Calculated properties

r2SCAN meta-GGA run on GaAs, O-on-As substitution adjacent to an As-on-Ga antisite defect finished: (+1/-1) CTL above the VBM = 0.98 eV
r2SCAN meta-GGA run on monoclinic HfO2 (P21/c), Sr on Hf's site next to Sr on Hf's site (remark: the host may rearrange around Sr_Hf–Sr_Hf(0); the host may rearrange around Sr_Hf(0)) finished: pair binding energy (> 0 is attractive) for (Sr_Hf–Sr_Hf)⁰ from Sr_Hf⁰ + Sr_Hf⁰ = 1.26 eV
r2SCAN with HSE06 band edges run on Mg2CdZnO4 (I-42m), Li-on-Mg substitution (remark: further charges may be stable) finished: ZPL energy for electron capture by the 0 charge state = 1.93 eV, Franck–Condon relaxation energy on electron trapping by the 0 charge state = 0.84 eV, average vibrational quantum for electron capture by a centre of charge 0 = 49 meV, lower bound on the HR factor for electron capture at charge 0 = 17.2, classical CC-diagram barrier to nonradiative electron trapping by a defect of charge 0 = 0.35 eV, luminescence peak if a centre of charge 0 captures an electron radiatively = 1.09 eV
r2SCAN with HSE06 band edges run on Ba2GeO4 (P21/c), O vacancy, site 4e at 0.15 0.18 0.14 (remark: further charges may be stable) finished: ZPL energy for electron capture by the +2 charge state = 2.93 eV, Franck–Condon relaxation energy on electron trapping by the +2 charge state = 2.32 eV, average vibrational quantum for electron capture by a centre of charge +2 = 16 meV, lower bound on the HR factor for electron capture at charge +2 = 140.9, classical CC-diagram barrier to nonradiative electron trapping by a defect of charge +2 = 0.04 eV
r2SCAN on a learned potential's paths run on rock-salt BaO (Fm-3m), Ba migration by the interstitial mechanism, charge: 2, path: the easiest finished: migration barrier = 0.19 eV
r2SCAN meta-GGA run on FeSi64 (P-43m), (100) surface, ending in Si (out of 8 Si) over 8 Si, 8 Si, 8 Si, 8 Si, 8 Si and 8 Si finished: work function φ = 4.94 eV
r2SCAN+rVV10 run on (001)-oriented Y5BiTe5 surface (C2/m), outermost layer Te, subsurface YTe and, on the other side, outermost layer YTe, subsurface YTe and YBi finished: average surface energy of the two slab faces = 0.78 J m-2, mean tensile surface stress averaged over in-plane directions = 0.5 N/m
r2SCAN meta-GGA run on (10-11)-oriented Ca3Rh4Al12 surface (P63/mmc), outermost layer Al, subsurface 4 Al finished: work function φ = 3.92 eV
HSE06 hybrid DFT run on Sr3CaO4 (Cmmm), (221) surface, ending in SrCaO2 over Sr2O2, from the bulk band edges finished: EA = -0.11 eV
r2SCAN with HSE06 band edges run on Mg2PN3 (Cmc21), O-on-N substitution, 8b lattice site, (x, y, z) = (0.14, 0.2, 0.55), growth limit where this defect forms most easily finished: defect formation energy with EF halfway between the VBM and CBM = 1.13 eV
r2SCAN+U run on Fe0.25Ni0.75CO3 (R-3c), substitutionally disordered alloy finished: mean magnitude of ms(Ni) inside atomic spheres = 1.72 μB, mean magnitude of ms(Fe) inside atomic spheres = 3.48 μB
r2SCAN+rVV10 run on (010)-oriented C45H27EuO6 surface (P1), outermost layer H (out of HC), subsurface H, a half layer of C, a half layer of C, H, HC and C and, on the other side, outermost layer H, subsurface H, H, a half layer of C, a half layer of C, H, C, C, C (out of HC) and C finished: average surface energy of the two slab faces = 0.087 J m-2, mean tensile surface stress averaged over in-plane directions = 0.0 N/m